Computed values

At the HSE06 level, Ag2ZnBr2I2 [P1] shows a Debye temperature (elastic) of 114.2 K. At the PBEsol+D3(BJ) level, BaAgSb [P-6m2] shows a heat of formation of -0.77 eV/atom. At the CAM-B3LYP level, KYFeCl6 [P312] shows a maximum local spin moment of 3.655 μB. According to PBEsol, SrCu2BiF8 [P-1] (on the lattice of SrAg2BiF8) has a maximum local spin moment of 0.414 μB.